formula & system & functional & remark & result \\
\hline
vacuum-separated HfO$_2$ (100) slab containing 7 cation planes and constructed from the antipolar orthorhombic structure (space group Pbca) & Miller indices referred to a 10.0 × 5.2 × 5.0 Å cell, clean surface & HSE06 on r2SCAN+rVV10 geometries & not checked against measurements; the k-mesh can miss a band edge & IE (higher-E$_{vac}$ face) 8.17 eV; ionisation potential referenced to the lower of the two faces' vacuum levels 7.93 eV; electron affinity (E$_{vac}$ − E$_C$), higher-E$_{vac}$ face 2.77 eV; depth of the conduction band minimum below the lower of the two surface vacuum levels 2.53 eV; calculated bandgap energy (counting any surface states) 5.4 eV \\
freestanding (001)-oriented ZrO$_2$ thin film 6 cation layers thick, cut from the ferroelectric orthorhombic Pca2_1 phase & polar axis along c, NH substituted for O, 1 per face per 27 Å² cell, face polarity as cut & HSE06 on r2SCAN+rVV10 geometries & not checked against measurements; the film left that phase as it relaxed, and what it became depends on the search; sensitive to the arrangement of H; the k-mesh can miss a band edge & ionization energy at the positive polar face 6.06 eV; E$_{vac}$ − E$_{VBM}$ at the negative polar surface 6.06 eV; χ (P⁺ surface) 2.07 eV; electron affinity χ of the negatively poled surface 2.07 eV; calculated bandgap energy (counting any surface states) 4.0 eV \\